Within DD-PBE0, BaLaAuS₂Se (space group Cmcm) is found to have a calculated E_g (direct) of 2.603 eV.
CaIn₂S₃O (space group Cm) was studied in DFT (PBEsol), where its E_form equals -1.2 eV atom⁻¹.
Cd₃Zn₃S₂Se₄ (space group P3m1) was studied in AM05, where its volume per atom equals 24 Å³/atom.
Within hybrid DFT (HSE06), LuRuIrGa₂ (space group I-4m2) is found to have a D(E) averaged from about 0.2 eV below to about 0.2 eV above E_F of 0.168 states/eV per atom, a polycrystalline shear modulus in the Voigt-Reuss-Hill approximation of 21.84 GPa, a Young's modulus (Voigt–Reuss–Hill average) of 62.27 GPa, a second-order elastic constant C11 of 239.8 GPa, a second-order elastic constant C12 of 86.44 GPa and a second-order elastic constant C13 of 100.9 GPa.
Within DFT (PBEsol), BAl3P3As (space group Pm) (remark: doubtful) is found to have an average electron effective mass of 0.31 m_e.
V₅Cr₃ (space group R32) was studied in HISS (remark: doubtful: it relaxed to a cell whose proportions differ from the given one's by over 8%), where its volume per atom equals 12 Å³/atom.
Within DFT (PBEsol), MgLa₂GeO₆ (space group C2/m) (remark: doubtful) is found to have a directionally averaged hole effective mass (harmonic mean) of 1.528 m_e.
Sr2Sn4Te5S (space group C2/m) was studied in DFT (LDA), where its calculated bandgap equals 0.4 eV.
Ti2P (space group P-62m) was studied in DFT (r2SCAN), where its length of lattice vector a equals 6.600 Å, its unit-cell edge length c equals 3.505 Å, its calculated density equals 4.774 g/cc and its average nearest-neighbor distance equals 2.520 Å. When it is measured, a = 6.715, c = 3.462 Å (Fe2P type). When Ti2P (phase not stated) is measured, the density is 4.67 g/cm³ (X-ray).
Within DFT (r2SCAN), K₃ZnF₆ (space group P-1) (-1.5% biaxial strain in the (001) plane) is found to have a distance from fluorine to the furthest atom in its first coordination sphere of 1.969 Å and a lattice strain perpendicular to the (001) planes of 2.041 %.
Within hybrid DFT (HSE06), LaZr₂Ga₂ (space group Fmmm) is found to have a volume per atom of 24 Å³/atom.
Ti2Ru3Bi2 (space group R3m) was studied in PET-MAD-S 1.6 (machine-learned potential), where its second-order elastic constant C44 equals 66.69 GPa, its ν (Hill average) equals 0.326, its polycrystalline longitudinal sound velocity equals 4.859 km/s, its polycrystalline transverse sound velocity equals 2.470 km/s and its elastic Debye temperature θ_D equals 315.4 K.
CaTaNbO6 (space group Cm) was studied in DFT (PBEsol), where its compression modulus equals 102 GPa.
Within DFT (PBEsol), SrCaO₂ (space group I4₁/amd) (-1.5% uniaxial strain along [110]) is found to have a volume per atom of 15 Å³/atom.
gamma-Si3N4 (space group Fd-3m) (+3% biaxial strain in the (111) plane) was studied in DFT (r2SCAN), where its strain energy equals 37.34 meV per atom and its mean biaxial stress (tension positive) equals 22.74 GPa.
Within DFT (PBEsol), ZnAlBSe₄ (space group I-4) (remark: without LO-TO splitting) is found to have a maximum zone-center phonon frequency (no LO-TO splitting) of 584 cm-1.